| Formula | Space group | System | Theory | Result |
|---|---|---|---|---|
| AgYO2 | R-3m, no. 166 | - | DFT (r2SCAN) | calculated least direct gap 3.53 eV |
| CuCsO | Cmcm, no. 63 | (100) surface plane | r2SCAN+rVV10 | surface energy 0.3 J/m² |